r2SCAN+rVV10 gives MnCa₄Se₅ [#166] a site magnetic moment (max.) of 4.50 μ_B, a spontaneous magnetization of 0.00 T and a FM stabilisation energy against the most favourable competing order of -2 meV per magnetic atom.

GGA-PBE predicts that Fe₃Mn₃Si₂ [#229] has a site magnetic moment (max.) of 2.01 μ_B, a spontaneous magnetization of 1.47 T, an abs((N_↑ − N_↓)/(N_↑ + N_↓)) at EF of 22 % and a FM stabilisation energy against the most favourable competing order of 83 meV per magnetic atom.

r²SCAN predicts that Cu₂PdTi₆ [#139] has a total magnetic moment per atom of 0.0 μB per atom.

GGA-PBE predicts that Ta₃Ti₂Si₃ [#193] (compare: mixture) has a V_atom (PBE) of 15.56 Å³/atom, a formation energy ΔEf at the Perdew–Burke–Ernzerhof level of -0.643 eV/atom and a largest atom-resolved magnetic moment from GGA-PBE of 0.00 μ_B.

r2SCAN+U gives Cr₅F₁₃ [#12] a density of 3.65 g/cc and an E_compound − E_competing phases of 19 meV atom⁻¹.

r²SCAN gives Be₂PO₄F [#9] a total magnetic moment per atom of 0.0 μB per atom.

GGA-PBE predicts that Ca3Pt7B2 [R-3m] has a total magnetic moment per atom of 0.0 μB per atom.

r²SCAN predicts that weberite-type Na₂Te₂O₇ has a density of 5.01 g/cc, an E_compound − E_competing phases of -51 meV atom⁻¹ and a cohesive energy per atom of 3.80 eV/atom.

GW (G0W0 from r2SCAN) predicts that TaHfBiS₆ [#146] (start: r²SCAN) has a calculated band-gap energy of 2.1 eV.

GGA-PBE gives Cr₃NaO₆ [#15] a site magnetic moment (max.) of 2.24 μ_B, a spontaneous magnetization of 0.00 T and a FM stabilisation energy against the most favourable competing order of -13 meV per magnetic atom.

r2SCAN+U+rVV10 predicts that MnK₂Cl₅ [#123] has a calculated lowest direct bandgap of 1.18 eV.

r2SCAN+rVV10 predicts that Ca2MnI6 [R-3] has a density of 4.36 g/cc, an E_compound − E_competing phases of 12 meV atom⁻¹ and a cohesive energy per atom of 3.34 eV/atom.